The (11-20) surface of LiHoSe2 (R-3m) (4.0 Å film) was studied in DFT (PBEsol), where its magnetic moment equals 1.00 μB/atom.
HgZn2CdSe4 (I-4) was studied in Stillinger-Weber (force field), where its average volume per atom equals 25.2 A^3/atom.
Within r²SCANh, Nb substituting for Si in beta-Si3N4 (P63/m) (16.7% Nb) (remark: doubtful) is found to have a total magnetization of the cell of 0.500 μB.
Within r2SCAN meta-GGA, a neutral Al vacancy in GaAlS3 (R32) (70-atom cell) (remark: doubtful) is found to have a total magnetization of the cell of 3 μB.